Calculated properties

vdW-DF-C09 gives a neutral Se vacancy (site 1 of 3) in a sheet of HfZrSSe3 (48-atom cell) (remark: doubtful) a work function of 5.09 eV.
HISS gives the La₃RhNi₂Sn₃ (10-10) surface (space group P-62m) (19.2 Å thick) a work function of 2.60 eV.
HISS predicts that a slab model of the (101) surface of NiCuIn₄ (approximately 7 Å thick, {111} in cubic notation, with tin replacing the outermost indium) has a work function of 4.46 eV.
PBEsol gives a 2D sheet of Ti₂MoS₆ a work function of 6.06 eV.
PBEsol gives the Co₂PdNi₃ (100) surface (space group C2/m) (8.2 Å thick) a work function of 5.15 eV.
r2SCAN predicts that the (10-10) surface of YAgAl4Ge2 (space group R-3m) (4.9 Å film) has a work function of 4.65 eV.
r²SCAN+D4 gives the GaAl₂PAs₂ (100) surface (space group Immm) (7.2 Å thick) (remark: doubtful) a work function of 5.05 eV.
BEEF-vdW gives the (010) surface of Ba2LaO3 (space group Immm) (10.6 Å film) a work function of 2.61 eV.
r2SCAN predicts that a slab model of the (001) surface of HfNb₂Ge (roughly 8 angstroms thick, using the ordered phase's crystallographic axes, outermost niobium atoms replaced by zirconium) has a work function of 4.00 eV.
r²SCAN+rVV10 predicts that the Be₂Hf (11-20) surface (space group P6/mmm) (3.8 Å thick) has a work function of 4.29 eV.
optPBE-vdW predicts that a slab model of the (010) surface of NiV₂Se₄ (slab thickness of about 8 Å) has a work function of 5.07 eV.
HSE06 gives the Ca₃Zn (010) surface (space group Pnma) (14.9 Å thick) a work function of 2.65 eV.